DFT results

crystal  symmetry  functional  plasma frequency [eV]  rms Fermi velocity [×10⁵ m/s]  resistivity times mean free path [×10⁻¹⁶ Ω m²]  lowest plasma frequency [eV]  highest plasma frequency [eV]  resistivity times mean free path along best axis [×10⁻¹⁶ Ω m²]
La<sub>2</sub>Co<sub>2</sub>SnC  #71  r2SCAN  2.20  2.09  24.6  1.79  2.83  18.2